{"compound": "*SiCH3 → *CH3 + *Si over Cu(111)", "method": "rev-vdW-DF2", "carbon-silicon distance in the activated complex (bond being broken) [Å]": 2.73, "rigid-slab imaginary frequency at the first-order saddle point, given as a positive number [cm⁻¹]": 142, "q_Bader(ads) at the TS [e]": 0.14, "ZPE(TS) − ZPE(reactant state) [eV]": -0.06}
{"compound": "bare Co(0001)", "system": "reaction Ru(EtCp)2 → Ru(EtCp)* + EtCp* (Ru(EtCp)2 = bis(ethylcyclopentadienyl)ruthenium) at a full inhibitor layer of bis(dimethylamino)dimethylsilane (bound by SiMe2(NMe2)2 → SiC6H17N2* + ½ H2; 0.7 per nm²), 1.47 nm² cell", "method": "r²SCAN+rVV10", "remark": "not checked against measurements; the inhibitors move aside, over an unknown barrier", "E(adsorbed products) − E(separated reactants) [eV]": -2.13}
{"compound": "monoclinic (P21/c) HfO2 with La on 12.5% of the cation sites and compensating vacancies on 3.12% of the O sites, with the dopants clustered on neighbouring sites", "system": "fully relaxed Hf28La4O62 supercell", "method": "r2SCAN", "remark": "not checked against measurements", "computed energy band gap (counting any defect levels) [eV]": 4.30}
{"compound": "Fd-3m Ge_(1−x)B_x with x = 1.85% (8.1×10²⁰ substitutional B atoms per cm³)", "system": "periodic dopants in charge state q = 0, undoped lattice parameters from r2SCAN, w/o SOC, CB edge taken as E_c(L)", "method": "TASK on r²SCAN geometries", "remark": "not checked against measurements", "number of mobile holes per impurity atom": 1}
{"compound": "cubic gallium antimonide", "system": "Te at the Sb position, q = +1, defect density 1×10²⁰ cm⁻³, without phonon-carrier scattering", "method": "PBEsol (partly with r²SCAN force constants) + T-matrix and Boltzmann transport", "remark": "the same calculation in r2SCAN missed its lab check on dopants that give free carriers; the host's gap nearly or wholly closes in this functional", "mean phonon-defect scattering rate τ⁻¹ at 0.5 THz from the mass perturbation V_M alone [ns⁻¹]": 0.00016, "mean phonon-defect scattering rate τ⁻¹ at 1 THz from the mass perturbation V_M alone [ns⁻¹]": 0.0045, "mean phonon-defect scattering rate τ⁻¹ at 1.5 THz from the mass perturbation V_M alone [ns⁻¹]": 0.084, "mean phonon-defect scattering rate τ⁻¹ at 2 THz from the mass perturbation V_M alone [ns⁻¹]": 0.082, "mean phonon-defect scattering rate τ⁻¹ at 3 THz from the mass perturbation V_M alone [ns⁻¹]": 0.035}
{"compound": "Si-N bond-breaking reaction in wet etching of silicon nitride by aqueous F⁻ (cluster model Si(NHSiH3)(NH2)2-NHSiH3)", "system": "3 additional explicit H₂O, etchant at 1 mol L⁻¹, associative reaction path", "method": "ωB97M-V/C-PCM//B3LYP-D4", "remark": "this method missed its lab check; in ωB97M-V/SMD it lies below a neighboring minimum, so is no barrier from that side", "Gibbs free energy of the second transition state (H transfer) relative to the separated reactants at 25 °C [kJ/mol]": 70.5}
{"compound": "CuAu-ordered GaAlAs2", "space_group": "No. 115", "system": "Co at the Al position, atomically ordered alloy", "method": "DD-RSH-CAM", "remark": "may be too deep; less sure for a partly filled d or f shell; this method missed its lab check", "(−1/0) CTL above the VBM [eV]": 0.27, "(−1/0) CTL below the CBM [eV]": 1.77}
{"compound": "the gas-phase dissociative ionization e⁻ + Ru(PhEt)(C4H6) → Ru(PhEt) + 1,3-C4H6⁺ + 2 e⁻", "system": "PhEt: ethylbenzene, ligand: butadiene", "method": "PBE0-D3(BJ)//ωB97X-D3(BJ)", "remark": "not checked against measurements", "thermochemical threshold at 0 K [eV]": 12.23}